[DFT-HSE06] Cu2SnGeTe4 (I-42m) (remark: without LO-TO splitting): highest zone-center phonon frequency = 183 cm-1
[DFT-PBEsol] Ba4PTe2I (I4/mmm): lowest optical phonon at the zone centre (negative if imaginary) = 36.69 cm⁻¹